formula, space group, system, functional, remark, result
Ta2HfVC3, P1, -, DFT-r2SCAN, -, average DOS within approximately ±0.4 eV of the Fermi level 0.394 states/eV per atom; Ta2V2C3–Ta2Hf2C3 mixing energy (C2/m endmembers as reference) 46.08 meV per atom
Y4N3, R-3m, -, DFT-HSE06, -, average DOS within approximately ±0.2 eV of the Fermi level 0.198 states/eV per atom
Cd7Se3Te4, "P1, triclinic", "As_{Te} (site 2 of 4), 1 in 8", optB88-vdW, doubtful: it includes the strain energy of another functional's geometry, energy of substitution 1.36 eV
Pb4SeTe3, Pm, "Sb substituting for Pb (site 3 of 4), 1 in 16", DFT-PBEsol, -, energy of substitution 1.11 eV
vanadium iridium carbide V2IrC, "P6_3/mmc, hexagonal", "(11-20)-oriented surface, 7.1 Å film", DFT-PBEsol, -, electron work function 4.29 eV
Cd2SnSiP4, "I-4, tetragonal", -, SevenNet-l3i5 (machine-learned potential), without LO-TO splitting, highest-frequency Γ mode without LO–TO splitting 424 cm^-1
ZrTiB, Cm, -, mBEEF, -, average DOS within approximately ±0.4 eV of the Fermi level 0.759 states/eV per atom; Zr2B–Ti2B mixing energy (C2/m endmembers as reference) 53.38 meV per atom
calcium bismuth oxide Ca5Bi3O12, "P-62m, hexagonal", -, WC, -, average DOS within approximately ±0.4 eV of the Fermi level 0.153 states/eV per atom